OH/RuAl(110), Al/Ru-terminated surface (1.01 nm² of surface per periodic cell) was studied in RPBE//rev-vdW-DF2 (remark: not checked against measurements; the surface itself rearranges; at best metastable in rev-vdW-DF2; lies above a mixture of thinner and denser layers in rev-vdW-DF2), where its mean formation energy per adsorbate (11.8 per nm², against H2O(g) and H2(g)) equals -0.13 eV. Rh(100) bearing an EtCp adlayer (1.82 nm² of surface per periodic cell) was studied in optB88-vdW//rev-vdW-DF2 (remark: not checked against measurements; a forced packing, past saturation; lies above a mixture of thinner and denser layers in rev-vdW-DF2), where its mean formation energy per adsorbate (3.3 per nm², against CH4(g) and H2(g)) equals 5.07 eV. Within optB88-vdW//rev-vdW-DF2, a layer of atomically adsorbed F on θ-CuAl2(101) terminated by both Al and Cu (1.41 nm² of surface per periodic cell) (remark: not checked against measurements; the surface itself rearranges; at best metastable in rev-vdW-DF2; lies above a mixture of thinner and denser layers in rev-vdW-DF2) is found to have a mean formation energy per adsorbate (8.5 per nm², against F2(g)) of -4.31 eV. the CH3C adlayer on the Al-terminated Ni2Al3(10-11) surface (1.21 nm² of surface per periodic cell) was studied in rev-vdW-DF2 (remark: not checked against measurements), where its mean formation energy per adsorbate (0.8 per nm², against CH4(g) and H2(g)) equals 0.95 eV, its mean formation energy per adsorbate (4.1 per nm², against CH4(g) and H2(g)) equals 1.12 eV, its mean formation energy per adsorbate (5.0 per nm², against CH4(g) and H2(g)) equals 1.36 eV, its mean formation energy per adsorbate (5.8 per nm², against CH4(g) and H2(g)) equals 1.53 eV and its mean formation energy per adsorbate (8.3 per nm², against CH4(g) and H2(g)) equals 1.95 eV. SiCl/Ti5Si3(0001), Si/Ti-terminated surface (1.44 nm² of surface per periodic cell) was studied in rev-vdW-DF2 (remark: not checked against measurements; at best metastable in rev-vdW-DF2), where its mean formation energy per adsorbate (6.9 per nm², against SiH4(g), HCl(g) and H2(g)) equals -1.53 eV and its mean formation energy per adsorbate (9.0 per nm², against SiH4(g), HCl(g) and H2(g)) equals -1.38 eV. Within optB88-vdW//rev-vdW-DF2, an adsorbed C2H5 layer on ZrAl3(110) (D0₂₃ structure, Al-terminated) (1.47 nm² of surface per periodic cell) (remark: not checked against measurements; the surface itself rearranges; at best metastable in rev-vdW-DF2; may be far too high, as forms that rebuild the surface were set aside) is found to have a mean formation energy per adsorbate (8.8 per nm², against CH4(g) and H2(g)) of 1.51 eV and a mean formation energy per adsorbate (10.2 per nm², against CH4(g) and H2(g)) of 1.79 eV. an adlayer of Cp on Si/Ti-terminated C54-TiSi2(131) (axes a < b < c) (1.84 nm² of surface per periodic cell) was studied in r2SCAN+rVV10//rev-vdW-DF2 (remark: not checked against measurements), where its mean formation energy per adsorbate (0.5 per nm², against CH4(g) and H2(g)) equals 4.55 eV, its mean formation energy per adsorbate (1.1 per nm², against CH4(g) and H2(g)) equals 4.55 eV, its mean formation energy per adsorbate (1.6 per nm², against CH4(g) and H2(g)) equals 4.61 eV, its mean formation energy per adsorbate (2.2 per nm², against CH4(g) and H2(g)) equals 4.77 eV, its mean formation energy per adsorbate (2.7 per nm², against CH4(g) and H2(g)) equals 5.06 eV and its mean formation energy per adsorbate (3.3 per nm², against CH4(g) and H2(g)) equals 5.30 eV. F adlayer on the Ir(100) surface (1.19 nm² of surface per periodic cell) was studied in r2SCAN+rVV10//rev-vdW-DF2 (remark: a forced packing, past saturation), where its mean formation energy per adsorbate (23.5 per nm², against F2(g)) equals -1.60 eV. Within optB88-vdW//rev-vdW-DF2, a NH2 adlayer on the Al/Cu-terminated (001) surface of η2-CuAl (axis setting b < c < a) (1.23 nm² of surface per periodic cell) (remark: not checked against measurements; at best metastable in rev-vdW-DF2; may be far too high, as forms that rebuild the surface were set aside) is found to have a mean formation energy per adsorbate (12.2 per nm², against NH3(g) and H2(g)) of -0.55 eV. an adlayer of EtCp on Al-terminated NiAl(100) (1.49 nm² cell) was studied in RPBE//rev-vdW-DF2 (remark: not checked against measurements; a forced packing, past saturation), where its mean formation energy per adsorbate (5.4 per nm², against CH4(g) and H2(g)) equals 9.30 eV.